First-principles data

MgAl2GeO6 (No. 15), (001) face, 10.0 Å thick layer by PBEsol → mean nearest-neighbour distance 1.803 Å, film thickness measured between the outermost atomic centers 9.153 Å, shortest interatomic contact 1.743 Å
Ba3Ag5, (110) slab, thickness ~9 Å, Ca replacing the outermost Ba atoms by PBEsol → mean nearest-neighbour distance 2.893 Å, geometric thickness (center to center of the outermost atoms) 6.777 Å, nearest-neighbor distance between a substituted site and the rest of the film 2.940 Å
Co2Pd3Ni2 (R3m), (11-20) surface, 5.2 Å film by PBEsol → mean nearest-neighbour distance 2.403 Å, film thickness measured between the outermost atomic centers 4.161 Å, shortest interatomic contact 2.305 Å
Fe3Co2 (No. 123), (110) face, 7.9 Å thick layer by PBEsol → mean nearest-neighbour distance 2.379 Å, film thickness measured between the outermost atomic centers 6.006 Å, shortest interatomic contact 2.330 Å